Fe2Co5 in P-1 | r2SCAN meta-GGA | m(Fe) 2.90 μB
MnCmGeO5 in P-1 | r²SCAN+U | magnetic moment per Cm site 6.37 μB
Rb3Tl3CoBr8 in R-3m | r²SCAN+U+rVV10 | m(Co) 2.71 μB
Hg2USe2 in C2/m | r²SCAN+rVV10 | m(U) 2.34 μB | m(Se) -0.07 μB
HfNbTe4 in C2/m | r²SCAN+rVV10 | m(Hf) 0.03 μB | m(Nb) 0.37 μB
VMnRu4Si2 in R-3m | r2SCAN meta-GGA | m(V) -0.09 μB | m(Mn) 3.56 μB
K3MnCr2Se6 in C2/m | r2SCAN meta-GGA | m(Mn) 3.97 μB | m(Cr) 2.99 μB
Li2NpSnBr8 in P-1 | r²SCAN+U | m(Np) 2.99 μB